First-principles data

product complex of the gas-phase silylation NiCp(NO) + SiH4 → Ni(SiH3)(NO) + CpH, spin multiplicity 1 | ωB97X-D3(BJ) (remark: spin-contaminated) | H–C distance (bond formed in the reaction): 1.10 Å | MBO of the H–C bond that forms in the reaction: 0.94